We ran HSE06 on Na3Y3B4O12 in P6_3mc, No. 186 and found that its calculated band gap is 4.66 eV.
We ran r2SCAN on Sc2Rh3Au3 in Pmmm and found that its calculated band gap is 0.00 eV.
We ran HSE06 on HgNa6F8 in Fm-3m, No. 225 and found that its calculated band gap is 5.00 eV.
We ran HSE06 on IrRb2Br5Cl in I4mm, No. 107 and found that its calculated band gap is 0.81 eV.
When Nb4Rh5Ir in P-1 is calculated with r2SCAN, the calculated band gap is 0.00 eV.
When AgCoSrGe in P4/nmm, No. 129 is calculated with r2SCAN, the calculated band gap is 0.00 eV.
We ran HSE06 on PdBaO3 in C2/m, No. 12 and found that its calculated band gap is 2.36 eV.
We ran r2SCAN on InPbNa2F8 in Pmmm, No. 47 and found that its calculated band gap is 0.00 eV.
We ran HSE06 on potassium metazirconate (K2ZrO3) in Pnma, No. 62 and found that its calculated band gap is 5.29 eV.
We ran HSE06 on Na2NiH4 in I4/mmm and found that its calculated band gap is 2.77 eV.
We ran r2SCAN+rVV10 on Rb2SiSe4 in C2/m, No. 12 and found that its calculated band gap is 2.05 eV.
We ran HSE06 on C10H12O4 in P21 and found that its calculated band gap is 6.91 eV.
When Sn3Pd2RuMg3 in P-62m, No. 189 is calculated with HSE06, the calculated band gap is 0.00 eV.
When CeLa3O4Cl4 in Pmm2, No. 25 is calculated with HSE06, the calculated band gap is 3.53 eV.
When CaSr2Te3 in Immm, No. 71 is calculated with HSE06, the calculated band gap is 2.38 eV.
We ran HSE06 on SrCa2Ag2Sn2 in R-3m and found that its calculated band gap is 0.00 eV.
When AcRbSeS in R3m, No. 160 is calculated with HSE06, the calculated band gap is 3.61 eV.
We ran HSE06 on PtSrF6 in R-3, No. 148 and found that its calculated band gap is 4.96 eV.
We ran GW (G0W0 from r2SCAN) on pyrite-type MgTe2 in Pa-3 and found that its calculated band gap is 2.16 eV.
When GaAuZr in F-43m, No. 216 is calculated with HSE06, the calculated band gap is 0.91 eV.
We ran HSE06 on NiSBr in Pmmn, No. 59 and found that its calculated band gap is 0.06 eV.
We ran HSE06 on NpB4H16 in P4_2/nmc, No. 137 and found that its calculated band gap is 3.84 eV.
We ran HSE06 on VAlMg2O6 in R3, No. 146 and found that its calculated band gap is 3.47 eV.
When AgCs4Br2Cl in P2/m, No. 10 is calculated with HSE06, the calculated band gap is 2.61 eV.